Calculated properties

compound  system  method  remark  result
bare TiN(100)  reaction Ru(cymene)(chd) → Ru(chd)* + cymene* (Ru(cymene)(chd) = (1,3-cyclohexadiene)(p-cymene)ruthenium) at a full inhibitor layer of aniline (bound by aniline → C6H6N* + ½ H2; 4.5 per nm²), 1.78 nm² cell, gas at 10 Pa  transition-state theory on r2SCAN+rVV10  not checked against measurements; a surface atom is drawn up, over an unknown barrier; from a constrained structure, not a true saddle; its electronic state is in doubt; the final products' energy is unknown; with estimated vibrations  log10 of the site-normalised net rate (s⁻¹) at 150 °C, parallel reactions not considered -63.0; log10 of the site-normalised net rate (s⁻¹) at 250 °C, parallel reactions not considered -51.4; log10 of the site-normalised net rate (s⁻¹) at 350 °C, parallel reactions not considered -43.6
native oxide of molybdenum, modeled as amorphous MoO₃ with 4.1 OH per nm²  reaction O-H* + MoO2Cl2 → O-MoO2Cl* + HCl at a full inhibitor layer of pyridine (bound by pyridine → C5H4N* + H*; 2.0 per nm²), 1.46 nm² supercell, gas pressure 10 Pa  transition-state theory on optB88-vdW//r2SCAN+rVV10  not checked against measurements; a structure isn't fully relaxed; from a constrained structure, not a true saddle; its electronic state is in doubt; one patch of a glass that a learned potential made; with estimated vibrations  log10 of the site-normalised net rate (s⁻¹) at 250 °C, parallel reactions not considered 4.2; log10 of the site-normalised net rate (s⁻¹) at 400 °C, parallel reactions not considered 4.2; log10 of the site-normalised net rate (s⁻¹) at 550 °C, parallel reactions not considered 4.1
amorphous HfO2 with 6.7 OH per nm²  reaction [C6H5O3P]H* + Hf(NMe2)4 → [C6H5O3P]Hf(NMe2)3* + HNMe2 (Hf(NMe2)4 = tetrakis(dimethylamido)hafnium) at a full inhibitor layer of phenylphosphonic acid (bound by PhPO3H2 + OH* → PC6H5O3* + H* + H2O; 3.3 per nm²), 1.19 nm² cell, gas at 10 Pa  transition-state theory on optB88-vdW//r2SCAN+rVV10  not checked against measurements; from a constrained structure, not a true saddle; one patch of a glass that a learned potential made; the separated products may be too high; the top may be a constrained point on the way into the layer; with estimated vibrations  log10 of the site-normalised net rate (s⁻¹) at 150 °C, parallel reactions not considered -4.8; log10 of the site-normalised net rate (s⁻¹) at 250 °C, parallel reactions not considered -4.9; log10 of the site-normalised net rate (s⁻¹) at 350 °C, parallel reactions not considered -5.0
α-cristobalite SiO2(101) with 4.9 OCH3 per nm²  reaction RuO4 → RuO4* (with its Ru=O added across a bond of the surface's Si, which opens), 1.63 nm² cell, gas at 10 Pa  transition-state theory on rev-vdW-DF2//r2SCAN+rVV10  this method missed its lab check on sticking probabilities; the product can fall back, so it assumes a further step that takes 1 s; the product is barely a minimum; with estimated vibrations  log10 of the site-normalised net rate (s⁻¹) at 150 °C, parallel reactions not considered -34.2; log10 of the site-normalised net rate (s⁻¹) at 250 °C, parallel reactions not considered -30.3; log10 of the site-normalised net rate (s⁻¹) at 350 °C, parallel reactions not considered -27.6; log10 of the site-normalised net rate (s⁻¹) at 450 °C, parallel reactions not considered -25.6
clean ruthenium (0001) surface  reaction CH3S* + H2O → MeSH + OH* at a full inhibitor layer of methanethiol (bound by MeSH → CH3S* + ½ H2; 6.3 per nm²), 1.57 nm² supercell, gas pressure 10 Pa  transition-state theory on optB88-vdW//r2SCAN+rVV10  r2SCAN+rVV10 missed its lab check on layers' densities and losses; a higher saddle may lie on the way; the loss may only thin the layer  log10 of the site-normalised net rate (s⁻¹) at 150 °C, parallel reactions not considered -12.7; log10 of the site-normalised net rate (s⁻¹) at 250 °C, parallel reactions not considered -9.2; log10 of the site-normalised net rate (s⁻¹) at 350 °C, parallel reactions not considered -6.9; log10 of the site-normalised net rate (s⁻¹) at 450 °C, parallel reactions not considered -5.2
bare W(110)  reaction HfI4 → HfI3* + I* at a full inhibitor layer of aniline (bound by aniline → C6H6N* + ½ H2; 2.7 per nm²), 1.48 nm² cell, gas at 10 Pa  transition-state theory on optB88-vdW//r2SCAN+rVV10  not checked against measurements; a higher saddle may lie on the way; the product can fall back, so it assumes a further step that takes 1 s; with estimated vibrations  log10 of the site-normalised net rate (s⁻¹) at 150 °C, parallel reactions not considered 0.9; log10 of the site-normalised net rate (s⁻¹) at 250 °C, parallel reactions not considered -2.0; log10 of the site-normalised net rate (s⁻¹) at 350 °C, parallel reactions not considered -4.0
bare Cu(100)  reaction Ru(EtCp)2 → C14H17Ru* + H* (by C-H scission; Ru(EtCp)2 = bis(ethylcyclopentadienyl)ruthenium) at a full inhibitor layer of aniline (bound by aniline → C6H6N* + ½ H2; 3.9 per nm²), less one molecule per cell,, 1.01 nm² cell, gas at 10 Pa  transition-state theory on rev-vdW-DF2//r2SCAN+rVV10  not checked against measurements; assumes that the H is carried off; crowded by its periodic images; the inhibitors move aside, over an unknown barrier; with estimated vibrations  log10 of the site-normalised net rate (s⁻¹) at 150 °C, parallel reactions not considered -8.1; log10 of the site-normalised net rate (s⁻¹) at 250 °C, parallel reactions not considered -6.7; log10 of the site-normalised net rate (s⁻¹) at 350 °C, parallel reactions not considered -5.7
model Ru native oxide: disordered RuO₂ overlayer on Ru(0001), 3.8 OH per nm²  reaction RuCpEt(CO)2 → Ru(C5H5)(CO)2* + Et* (RuCpEt(CO)2 = dicarbonyl(cyclopentadienyl)(ethyl)ruthenium), 1.57 nm² supercell, gas pressure 10 Pa  transition-state theory on optB88-vdW//r2SCAN+rVV10  r2SCAN+rVV10 missed its lab check on sticking probabilities; its electronic state is in doubt; one patch of a glass that a learned potential made; the product can fall back, so it assumes a further step that takes 1 s; with estimated vibrations  log10 of the site-normalised net rate (s⁻¹) at 150 °C, parallel reactions not considered -11.6; log10 of the site-normalised net rate (s⁻¹) at 250 °C, parallel reactions not considered -12.2; log10 of the site-normalised net rate (s⁻¹) at 350 °C, parallel reactions not considered -12.6; log10 of the site-normalised net rate (s⁻¹) at 450 °C, parallel reactions not considered -12.9
amorphous Si3N4 with 4.3 NH2 and 4.3 NH per nm²  reaction N-H* + Al(iBu)3 → N-Al(iBu)2* + isobutane (Al(iBu)3 = triisobutylaluminium), 2.33 nm² cell, gas at 10 Pa  transition-state theory on optB88-vdW//r2SCAN+rVV10  r2SCAN+rVV10 missed its lab check on sticking probabilities; a lower path may exist; its edge-sharing tetrahedra may be unusually reactive; one patch of a glass that a learned potential made; the slab has a lower form  log10 of the site-normalised net rate (s⁻¹) at 150 °C, parallel reactions not considered -2.9; log10 of the site-normalised net rate (s⁻¹) at 250 °C, parallel reactions not considered -0.3; log10 of the site-normalised net rate (s⁻¹) at 350 °C, parallel reactions not considered 1.4; log10 of the site-normalised net rate (s⁻¹) at 450 °C, parallel reactions not considered 1.0
OH-covered Cu₂O(100) (5.6 bridging OH per nm²), a model for native Cu oxide  reaction O-H* + hexyne → O-(hexyne·H)* (with one of the surface's O pulled off it and onto the C; hexyne = 3-hexyne), 1.43 nm² supercell, gas pressure 10 Pa  transition-state theory on rev-vdW-DF2//r2SCAN+rVV10  this method missed its lab check on sticking probabilities; a lower path may exist  log10 of the site-normalised net rate (s⁻¹) at 150 °C, parallel reactions not considered -9.9; log10 of the site-normalised net rate (s⁻¹) at 250 °C, parallel reactions not considered -8.2; log10 of the site-normalised net rate (s⁻¹) at 350 °C, parallel reactions not considered -7.1; log10 of the site-normalised net rate (s⁻¹) at 450 °C, parallel reactions not considered -6.4
Si(100)-(2×1):Cl with one Cl per dimer atom  reaction Ru(tmm)(CO)3 → Ru(tmm)(CO)2* + CO (Ru(tmm)(CO)3 = tricarbonyl(trimethylenemethane)ruthenium), 1.18 nm² supercell, gas pressure 10 Pa  transition-state theory on optB88-vdW//r2SCAN+rVV10  r2SCAN+rVV10 missed its lab check on sticking probabilities  log10 of the site-normalised net rate (s⁻¹) at 150 °C, parallel reactions not considered -14.7; log10 of the site-normalised net rate (s⁻¹) at 250 °C, parallel reactions not considered -11.7; log10 of the site-normalised net rate (s⁻¹) at 350 °C, parallel reactions not considered -9.6; log10 of the site-normalised net rate (s⁻¹) at 450 °C, parallel reactions not considered -8.1
hydroxylated (0001) surface of wurtzite ZnO with 5.6 bridging OH groups per nm²  reaction Hf(NMe2)4 → Hf(NMe2)3* + NMe2* (Hf(NMe2)4 = tetrakis(dimethylamido)hafnium) at a full inhibitor layer of (dimethylamino)trimethylsilane (bound by SiMe3(NMe2) + H* → SiC3H9* + C2H7N; 2.8 per nm²), 1.44 nm² supercell, gas pressure 10 Pa  transition-state theory on HSE06-D3(BJ)//r2SCAN+rVV10  not checked against measurements; an unconfirmed saddle; in the adsorbed product the ligand only bridges to the surface; the polar slab has an unscreened field; the product can fall back, so it assumes a further step that takes 1 s; with estimated vibrations  log10 of the site-normalised net rate (s⁻¹) at 150 °C, parallel reactions not considered -30.4; log10 of the site-normalised net rate (s⁻¹) at 250 °C, parallel reactions not considered -28.3; log10 of the site-normalised net rate (s⁻¹) at 350 °C, parallel reactions not considered -27.1
a-Ta₂O₅ with an OH site density of 4.7 sites/nm²  reaction MoCl5 → MoCl4* + Cl* at a full inhibitor layer of trimethoxy(propyl)silane (bound by Si(nPr)(OMe)3 + H* → SiC5H13O2* + CH4O; 1.6 per nm²), less one molecule per cell,, 1.27 nm² supercell, gas pressure 10 Pa  transition-state theory on rev-vdW-DF2//r2SCAN+rVV10  not checked against measurements; from a constrained structure, not a true saddle; in the adsorbed product the ligand only bridges to the surface; no saddle was found; one patch of a glass that a learned potential made; the product can fall back, so it assumes a further step that takes 1 s; the slab has a lower form; with estimated vibrations  log10 of the site-normalised net rate (s⁻¹) at 250 °C, parallel reactions not considered -2.8; log10 of the site-normalised net rate (s⁻¹) at 400 °C, parallel reactions not considered -5.2; log10 of the site-normalised net rate (s⁻¹) at 550 °C, parallel reactions not considered -6.7
clean platinum (111) surface  reaction C6H15O3Si* + H2O → Si(nPr)(OMe)3 + OH* at a full inhibitor layer of trimethoxy(propyl)silane (bound by Si(nPr)(OMe)3 → SiC6H15O3* + ½ H2; 1.8 per nm²), 1.67 nm² supercell, gas pressure 10 Pa  transition-state theory on optB88-vdW//r2SCAN+rVV10  r2SCAN+rVV10 missed its lab check on layers' densities and losses; the loss may only thin the layer  log10 of the site-normalised net rate (s⁻¹) at 150 °C, parallel reactions not considered -11.8; log10 of the site-normalised net rate (s⁻¹) at 250 °C, parallel reactions not considered -9.3; log10 of the site-normalised net rate (s⁻¹) at 350 °C, parallel reactions not considered -7.7; log10 of the site-normalised net rate (s⁻¹) at 450 °C, parallel reactions not considered -6.4
a-Al₂O₃ with an OH site density of 7.2 sites/nm²  reaction O-[C3H9Si]* + InCp → O-In* + [C3H9Si]C5H5 (InCp = (cyclopentadienyl)indium) at a full inhibitor layer of (dimethylamino)trimethylsilane (bound by SiMe3(NMe2) + H* → SiC3H9* + C2H7N; 2.7 per nm²), 1.11 nm² supercell, gas pressure 10 Pa  transition-state theory on r2SCAN+rVV10  not checked against measurements; an unconfirmed saddle; one patch of a glass that a learned potential made; the slab has a lower form; with estimated vibrations  log10 of the site-normalised net rate (s⁻¹) at 150 °C, parallel reactions not considered -22.0; log10 of the site-normalised net rate (s⁻¹) at 250 °C, parallel reactions not considered -17.7; log10 of the site-normalised net rate (s⁻¹) at 350 °C, parallel reactions not considered -14.8
hydroxylated rutile SnO2(110), with 4.7 terminal OH and 4.7 bridging OH per nm²  reaction O-H* + MoO2Cl2 → O-MoO2Cl* + HCl, 1.29 nm² cell, gas at 10 Pa  transition-state theory on HSE06-D3(BJ)//r2SCAN+rVV10  r2SCAN+rVV10 missed its lab check on sticking probabilities; sensitive to the slab's thickness  log10 of the site-normalised net rate (s⁻¹) at 150 °C, parallel reactions not considered 4.2; log10 of the site-normalised net rate (s⁻¹) at 250 °C, parallel reactions not considered 3.8; log10 of the site-normalised net rate (s⁻¹) at 350 °C, parallel reactions not considered 3.3; log10 of the site-normalised net rate (s⁻¹) at 450 °C, parallel reactions not considered 2.9
SiC (4H polytype, (0001) surface, one OH bound to each top Si)  reaction O-H* + Hf(NEtMe)4 → O-Hf(NEtMe)3* + HNEtMe (Hf(NEtMe)4 = tetrakis(ethylmethylamido)hafnium), 1.80 nm² supercell, gas pressure 10 Pa  transition-state theory on r2SCAN+rVV10  this method missed its lab check on sticking probabilities; on the hexagonally stacked one of this polytype's two terraces  log10 of the site-normalised net rate (s⁻¹) at 150 °C, parallel reactions not considered 3.8; log10 of the site-normalised net rate (s⁻¹) at 250 °C, parallel reactions not considered 2.6; log10 of the site-normalised net rate (s⁻¹) at 350 °C, parallel reactions not considered 1.7; log10 of the site-normalised net rate (s⁻¹) at 450 °C, parallel reactions not considered 1.0
hydroxylated monoclinic ZrO2(-111), with 4.5 bridging OH per nm², carrying the product of O-H* + MoCp2H2 → O-MoH2(C5H5)* + CpH  reaction MoH2(C5H5)* + H2 → MoH3(C5H5)* + H* (with that H on an atom that held the fragment), 1.33 nm² cell, gas at 10 Pa  transition-state theory on ωB97M-V//r2SCAN+rVV10  not checked against measurements; a higher saddle may lie on the way; an unconfirmed saddle; from a constrained structure, not a true saddle; the product can fall back, so it assumes a further step that takes 1 s  log10 of the site-normalised net rate (s⁻¹) at 150 °C, parallel reactions not considered -1.9; log10 of the site-normalised net rate (s⁻¹) at 250 °C, parallel reactions not considered -2.9; log10 of the site-normalised net rate (s⁻¹) at 350 °C, parallel reactions not considered -4.1; log10 of the site-normalised net rate (s⁻¹) at 450 °C, parallel reactions not considered -5.0
clean molybdenum (110) surface  reaction Mo(cht)(CO)3 → Mo(cht)(CO)2* + CO* (Mo(cht)(CO)3 = tricarbonyl(cycloheptatriene)molybdenum) at a full inhibitor layer of aniline (bound by aniline → C6H6N* + ½ H2; 2.6 per nm²), 1.54 nm² supercell, gas pressure 10 Pa  transition-state theory on optB88-vdW//r2SCAN+rVV10  not checked against measurements; from a constrained structure, not a true saddle; its electronic state is in doubt; the top is only an upper limit; the top may be a constrained point on the way into the layer; with estimated vibrations  log10 of the site-normalised net rate (s⁻¹) at 150 °C, parallel reactions not considered -27.2; log10 of the site-normalised net rate (s⁻¹) at 250 °C, parallel reactions not considered -22.9; log10 of the site-normalised net rate (s⁻¹) at 350 °C, parallel reactions not considered -19.9
hexagonal-phase La₂O₃(0001) hydroxylated to 10.0 OH groups/nm²  reaction Hf(NMe2)4 → Hf(NMe2)3* + NMe2* (Hf(NMe2)4 = tetrakis(dimethylamido)hafnium), 1.20 nm² supercell, gas pressure 10 Pa  transition-state theory on HSE06-D3(BJ)//r2SCAN+rVV10  r2SCAN+rVV10 missed its lab check on sticking probabilities; a lower path may exist; includes a rearrangement of the surface; the product can fall back, so it assumes a further step that takes 1 s; the slab has a lower form; the surface has many forms, and lower ones may exist; with estimated vibrations  log10 of the site-normalised net rate (s⁻¹) at 150 °C, parallel reactions not considered -4.0; log10 of the site-normalised net rate (s⁻¹) at 250 °C, parallel reactions not considered -3.6; log10 of the site-normalised net rate (s⁻¹) at 350 °C, parallel reactions not considered -6.1; log10 of the site-normalised net rate (s⁻¹) at 450 °C, parallel reactions not considered -8.2